Simulation summary

* β-Sn (space group I41/amd): DFT (r2SCAN) formation energy from the elements 0.1 eV per atom [experimental value: Sn (grey, Fd-3m): formation enthalpy -2.1 kJ/mol (298 K)]
* BeZnGe2As4 (space group I-4): DFT (r2SCAN) formation energy from the elements -0.2 eV per atom
* tetragonal calcium dioxide (space group I4/mmm, no. 139): DFT (r2SCAN) formation energy from the elements -2.1 eV per atom [experimental value: formation enthalpy -157.5 kcal/mol]
* orthorhombic Ti8ON3 (space group Immm, no. 71): DFT (r2SCAN) formation energy from the elements -1.6 eV per atom
* rhombohedral Ni4Ga3Ge (space group R3, no. 146): DFT (r2SCAN) formation energy from the elements -0.4 eV per atom
* hexagonal Hf5Si3 (space group P6_3/mcm, no. 193): DFT (r2SCAN) formation energy from the elements -0.8 eV per atom [experimental value: formation enthalpy -559 kJ/mol, or -0.724 eV/atom (298 K)]
* Cu5Ag4 (space group I4/mmm): DFT (r2SCAN) formation energy from the elements 0.0 eV per atom
* tetragonal La4Mg (space group I4/mmm, no. 139): DFT (r2SCAN) formation energy from the elements -0.1 eV per atom
* tetragonal Ti2NbO6 (space group P4_2/mnm, no. 136): DFT (r2SCAN) formation energy from the elements -3.1 eV per atom
* tetragonal Fe5Ir3 (space group P4/mmm, no. 123): DFT (r2SCAN) formation energy from the elements -0.1 eV per atom
* HfSi2O6 (space group C2/c): DFT (r2SCAN) formation energy from the elements -3.3 eV per atom
* tetragonal La2Ni4ZnGe3 (space group P4mm, no. 99): DFT (r2SCAN) formation energy from the elements -0.6 eV per atom
* tetragonal ZrIn3 (space group I4/mmm, no. 139): DFT (r2SCAN) formation energy from the elements -0.3 eV per atom
* cubic TaV (space group Pm-3m, no. 221): r2SCAN+rVV10 formation energy from the elements 0.0 eV per atom
* alpha-ditantalum carbide: DFT (r2SCAN) formation energy from the elements -0.7 eV per atom [experimental value: formation enthalpy -0.737 eV/atom (298 K)]
* cubic MgNi4Ga3 (space group Im-3m, no. 229): DFT (r2SCAN) formation energy from the elements -0.3 eV per atom
* Y3SbO7 (space group Cmcm): DFT (r2SCAN) formation energy from the elements -3.2 eV per atom
* cubic Ga8BiAs7 (space group F-43m, no. 216): DFT (r2SCAN) formation energy from the elements -0.4 eV per atom
* rhombohedral Ti2CN (space group R-3m, no. 166): DFT (r2SCAN) formation energy from the elements -1.5 eV per atom
* rhombohedral yttrium sesquitelluride (space group R-3m, no. 166): r2SCAN+D4 formation energy from the elements -1.6 eV per atom
* orthorhombic ZrCoZn (space group Imma, no. 74): DFT (r2SCAN) formation energy from the elements -0.2 eV per atom
* tetragonal tantalum monoarsenide (space group I4_1md, no. 109): DFT (r2SCAN) formation energy from the elements -0.6 eV per atom
* Ti2SbP (space group P63/mmc): DFT (r2SCAN) formation energy from the elements -1.0 eV per atom
* cubic Sc3MgN (space group Pm-3m, no. 221): DFT (r2SCAN) formation energy from the elements -0.9 eV per atom